First-principles data

inward O diffusion at Rh(111), 3 O adatoms per cell (5.3 per nm²), the least tightly bound one going from its lowest-energy adsorbed state to its lowest-energy absorbed state up to 2.15 Å deep, the rest staying on the surface by RPBE + harmonic transition-state theory on rescaled rev-vdW-DF2 geometries and vibrations (remark: not checked against measurements) => log10 of the rate constant in s⁻¹ (200 °C) -11.0, log10 of the rate constant in s⁻¹ (300 °C) -6.9, log10 of the rate constant in s⁻¹ (400 °C) -4.0
freestanding (112)-oriented tetragonal HfO2 (P42/nmc) thin film with a thickness of 8 cation layers, orientation given for a 3.6 × 3.6 × 5.2 Å bulk cell, 2×1 slab cell, adsorbate-free by r²SCAN+rVV10 (remark: not checked against measurements; it may have no barrier to the lower form; only metastable) => mean bond length in cation layer 1 (counted from the surface, mean of both faces) 2.079 Å, mean bond length in cation layer 2 (counted from the surface, mean of both faces) 2.109 Å, mean bond length in cation layer 3 (counted from the surface, mean of both faces) 2.159 Å, mean bond length in cation layer 4 (counted from the surface, mean of both faces) 2.135 Å
Sc-substituted wurtzite AlN (33.3% cation-site substitution), (0001) thin film, in-plane biaxial strain -2%, one Al32Sc16N48 quasirandom supercell, homogeneous ferroelectric switching along the path through the planar h-BN-like configuration by r²SCAN+rVV10 (remark: not checked against measurements) => switching barrier 378.6 meV per formula unit, energy of the reversed state relative to the start, with the dopants left in place 1.4 meV per formula unit
alpha-phase Al2O3 with a clean exposed (0001) plane, ordered monolayer of the sulfonic acid C18H38O3S (R-SO3H → RSO3* + H*, R = octadecyl, H* on a surface anion), coverage 2.56 molecules nm⁻², 1 per surface cell by rev-vdW-DF2 (remark: this kind of calculation missed its lab check; such tilts were far too large) => tilt of the tails from the surface normal 63 degrees
hydroxylated α-cristobalite SiO2(101) surface with a single-silanol density of 4.9 OH/nm², etch step (*NH)3SiF + H(g) → (*NH)2SiHF + *NH• (H• breaking the Si-N back bond, from the Si side; NH in place of three of the site's O neighbours), surface unit cell of 1.63 nm² by HSE06-D3(BJ)//r²SCAN+rVV10 with a CCSD(T) cluster correction (remark: not checked against measurements) => adsorption energy before reaction (negative if bound) -0.03 eV
amorphous InGaZnO4 of low density (5.24 g/cm³), O atom (bonded to 2 Ga and 2 Zn at 1.89 to 2.10 Å), defect-free, quenched sample 2 by DFT (r2SCAN) (remark: such values missed their lab check; a learned potential made the glass) => quadrupole coupling C_Q of ¹⁷O -3.02 MHz, field-gradient asymmetry η 0.79
monoclinic ZrO2 in P21/c, Cu on Zr's site, charge +2, spin 3/2, about C1 symmetry, nucleus: O with 3 Zr at 2.08 to 2.18 Å and 1 O at 2.28 Å, 4.97 Å from the atom with the most spin by hybrid DFT (HSE06) (remark: a lower, rearranged state exists; the ground state is unsure) => principal ¹⁷O hyperfine value (smallest in size) -2.10 MHz, principal ¹⁷O hyperfine value (middle in size) -2.46 MHz, principal ¹⁷O hyperfine value (largest in size) -44.1 MHz, core-polarization part of the isotropic ¹⁷O hyperfine coupling 11.9 MHz
gas-phase reaction [V(OEt)4]2 → 2 V(OEt)4 by ωB97M-V//PBE0-D3(BJ) (remark: not checked against measurements; a ground state's spin is unsure) => dissociation enthalpy at 298 K 122.5 kJ/mol, Gibbs energy of reaction at 298 K and 1 bar 46 kJ/mol, Gibbs energy of reaction at 500 K and 1 bar -4 kJ/mol, Gibbs energy of reaction at 700 K and 1 bar -52 kJ/mol
gas-phase ion-pair formation e⁻ + AlMe(NHtBu) → Al(NHtBu)⁺ + CH3⁻ + e⁻ by PBE0-D3(BJ)//ωB97X-D3(BJ) (remark: not checked against measurements) => thermochemical threshold energy at 0 K 9.49 eV
diffusion of the Al self-interstitial along the Σ5 (310)[001] symmetric tilt grain boundary in L12 Al3Sc by DFT (r2SCAN) (remark: not checked against measurements) => segregation energy from the same defect in bulk Al3Sc (negative if bound) -2.32 eV
wurtzite AlN co-doped with Ca (16.7% of cation sites) and Ti (16.7% of cation sites), (0001) film, ε_xx = ε_yy = -3%, single SQS cell (Al32Ca8Ti8N48), single ferroelectric domain by DFT (LDA) (remark: not checked against measurements) => piezoelectric constant e33 1.12 C/m², piezoelectric constant e31 -0.75 C/m², piezoelectric constant e15 -0.55 C/m², piezoelectric constant e31,f of a clamped film -1.24 C/m²
rock salt ZrN, Ta–vacancy pair moving on the Zr sublattice, path: the lowest for long-range travel by RPBE (remark: not checked against measurements) => migration barrier 4.03 eV
Ti_3 on Ru(0001)-(2×2)-O (0.25 ML, hcp sites), most stable isomer identified, with any surface reaction by DFT-PBEsol (remark: the same calculation in r2SCAN+rVV10 missed its lab check; it reacts with the surface, and a lower structure may well be missing) => binding energy per atom against isolated adatoms (positive if bound) 1.23 eV, energy per atom relative to the bulk metal -2.46 eV, binding energy per atom against free atoms (positive if bound) 8.28 eV
Si3N4-covered GaN(1-100), N atom (bonded to 3 Si at 1.75 to 1.79 Å; 4.7 Å into the amorphous Si3N4 from the interface) in a stack by HSE06 ΔSCF (remark: atoms' shifts narrowly missed their lab check; one small model of the interface; includes this model's interface dipole) => core-level N 1s binding-energy shift (relative to the mean line inside the GaN) -0.15 eV
amorphous InGaZnO_x (In/Ga/Zn molar ratio 2/1/3), Ga atom (neighbours O at 1.83, 1.88 and 1.88 Å; H at 1.58 Å; nearest metal Zn at 2.89 Å; 1.58 Å from the defect) at an O vacancy holding one H (charge +1; as H on metal; the missing O was bonded to 1 In, 2 Ga and 1 Zn; nearest metals Ga at 1.8 Å, Zn at 2.0 Å, Ga at 2.3 Å, In at 2.6 Å and In at 3.3 Å) by DFT (r2SCAN) (remark: such values missed their lab check; a learned potential made the glass) => quadrupole coupling C_Q of ⁷¹Ga -13.8 MHz, field-gradient asymmetry η 0.57
Cd-doped polar orthorhombic Hf0.5Zr0.5O2 (Pca2₁) with Cd on 9.38% of cation sites and charge-compensating vacancies on 4.69% of O sites, zero external stress, one Zr15Hf14Cd3O61 SQS supercell, one domain, index 1 for the long axis and 3 for the polar axis, pointing along P relative to fluorite by r²SCAN+rVV10 (remark: not checked against measurements; the polar phase is strongly distorted; a more distorted form of the stress-free polar phase is lower; functionals disagree widely) => piezoelectric constant e33 -0.48 C/m²
SiO2/4H-SiC (polar faces, model 3), O atom (bonded to 2 Si at 1.61 to 1.66 Å with an angle of 145°; 3.6 Å from the defect's centre; 1.6 Å into the amorphous SiO2 from the interface at the C face (000-1) of 4H-SiC) at interstitial C (charge 0; 0.4 Å into the amorphous SiO2 from the interface at the C face (000-1) of 4H-SiC) in a stack by hybrid DFT (HSE06) (remark: one small model of the interface; a lower structure may be missing) => intrinsic-atomic-orbital (IAO) charge of O (ground state) -0.90 e
Pd(100) with one Pd atom 3.9 Å below the surface replaced by Sb by rev-vdW-DF2 (remark: this method missed its lab check on pure metals) => substitution energy (Sb taken from gaseous SbH3 minus 3/2 H2, Pd returned to solid Pd) -3.46 eV
atomic I adsorbed on Ni/Si-terminated NiSi(010) (axes b < a < c) by detailed balance with unit sticking on rev-vdW-DF2 (remark: this method missed its lab check on binding energies) => log10 of the desorption rate constant in s⁻¹ (200 °C) -14.5, log10 of the desorption rate constant in s⁻¹ (300 °C) -9.6, log10 of the desorption rate constant in s⁻¹ (400 °C) -6.1
Sr-site-substituted SrTiO3 in the perovskite structure (3 Ba per 4 f.u.), lowest arrangement found, (110) film at 0% biaxial strain, space group Pm, pseudocubic axes a ≤ b, single domain at 0 K and fixed strain by DFT (LDA) (remark: the same calculation in r2SCAN+rVV10 missed its lab check; for one orientation of the dopants; the cell is polar, so this may be a frozen ferroelectric's response; omits the quantum motion that keeps real SrTiO3 non-polar) => mean static permittivity 131, static permittivity normal to the film 102, static permittivity along a 131, static permittivity along b 131, static permittivity along c 133
RhSi in Pnma, orthorhombic, interstitial N diffusion, highest-lying saddle-point configuration for nitrogen migration in the [010] direction, 2-fold coordinated by silicon by DFT (r2SCAN) (remark: rough, from a coarse k-mesh) => relaxation volume 10.3 Å³
amorphous oxide of In and Zn in the atomic ratio 1:2, O atom (neighbours In at 2.15 Å (which has 4 O), In at 2.17 Å (5 O), In at 2.23 Å (4 O); 4.99 Å from the defect) with the most spin in its sphere at an O vacancy (charge +1; the missing O was bonded to 2 In and 2 Zn; nearest metals Zn at 2.1 Å, Zn at 2.2 Å, In at 2.3 Å, In at 2.6 Å and Zn at 3.3 Å) by HSE06 on r²SCAN geometries (remark: a learned potential made the glass; it may ionize in a larger cell; this form is never the stable one in HSE06) => net s spin on the atom (in its PAW sphere) 0.015 electrons, net p spin on the atom (in its PAW sphere) 0.146 electrons
rutile TiO2 with 1 Al for Ti and 1 interstitial H in 8 formula units, lowest arrangement found, (110) film clamped to the lattice of IrO2, space group P1, the ideal rutile cell's axes a ≤ b by DFT (LDA) (remark: not checked against measurements) => lattice constant a 4.392 Å, lattice constant b 4.488 Å, lattice constant c 3.140 Å, volume per formula unit 30.93 Å³, largest deviation of a cell angle from 90° 0.7 degrees
reactant complex of the gas-phase ligand exchange Ru(Me-amd)2(CO)2 + AlH3 → RuH(Me-amd)(CO)2 + AlH2(Me-amd), singlet; Me-amd: N,N'-dimethylacetamidinate by PBE0-D3(BJ)//ωB97X-D3(BJ) (remark: not checked against measurements) => enthalpy at 298 K relative to the separated reactants -119.7 kJ/mol
amorphous In-Ga-Zn oxide (In:Ga:Zn = 1:3:2), O atom (neighbours Ga at 1.91 Å (which has 4 O), Ga at 1.95 Å (4 O), Zn at 2.01 Å (4 O), In at 2.29 Å (5 O); 2.62 Å from the defect) at an O vacancy (charge 0; the missing O was bonded to 2 In, 1 Ga and 1 Zn; nearest metals In at 1.4 Å, Ga at 1.6 Å, In at 2.5 Å, Zn at 2.6 Å and Ga at 3.7 Å) by HSE06 ΔSCF on r²SCAN geometries (remark: not checked against measurements; a learned potential made the glass) => core-level O 1s binding-energy shift (relative to its element's mean in the defect-free film) 0.94 eV
Br-loss channel forming SbOBr2⁻ in DEA to gaseous SbOBr3 by CCSD(T)//ωB97X-D3(BJ) (remark: not checked against measurements) => thermochemical threshold energy at 0 K -1.91 eV
bare MgO(100) surface, surface Mg atom (bonded to 5 O, and to O of the adsorbate; level with the adsorbate-free surface's top heavy atom; one of 2 alike) beside intact adsorbed H2O2, θ = 0.71 nm⁻² by r²SCAN on r²SCAN+rVV10 geometries => Bader charge of Mg (ground state) 1.68 e, Bader charge of Mg (with the core hole, counting its charge) 2.27 e
anatase TiO2, interstitial Li atom (Li_i) by HSE06 + a hydrogenic model with r²SCAN's band mass (remark: a lower state may be missing; the host's gap is unsure; this method missed its lab check) => transition level above valence band (+1/0) 3.68 eV, transition level below conduction band (+1/0) 0.00 eV
gaseous TiCp(OH), name: (cyclopentadienyl)(hydroxo)titanium by PBE0-D3(BJ)//ωB97X-D3(BJ) (remark: the singlet is spin-contaminated, so the true gap is probably about twice this) => electronic energy of the singlet relative to the triplet 0.31 eV
clean (110) surface of molybdenum, reaction [C2H3O]* + Ru(EtCp)2 → EtCp* + [C2H3O]Ru(EtCp)* (Ru(EtCp)2 = bis(ethylcyclopentadienyl)ruthenium) at a full inhibitor layer of acetic acid (bound by AcOH → C2H3O* + O* + ½ H2; 3.9 per nm²), 1.54 nm² surface unit cell, gas-phase pressure of 10 Pa by transition-state theory on optB88-vdW//r²SCAN+rVV10 (remark: not checked against measurements; an unconfirmed saddle; its electronic state is in doubt; with estimated vibrations) => log10 of the rate constant of the reaction from the adsorbed state in s⁻¹ (250 °C) -13.7
GaAs, vacancy–H complex (Va_As–H_i), charge 0, atom: Ga with 3 As at 2.49 to 2.69 Å and 1 Ga at 2.79 Å, 2.0 Å from the defect by DFT (r2SCAN) (remark: the vacancy's electrons may be shared out unevenly) => Bader charge of Ga (ground state) 0.49 e, change in the Bader charge of Ga (from the perfect crystal) -0.18 e
polar orthorhombic (Pca21) Hf0.5Zr0.5O2 with Gd on 3.12% of the cation sites and F on 1.56% of the anion sites, zero stress, single Zr16Hf15GdO63F SQS, homogeneous polarization switching via Pbcm, O ions crossing the cation planes by r²SCAN+rVV10 => mean travel of the anions relative to the cations 0.697 Å, effective charge of an anion over its travel -2.00 e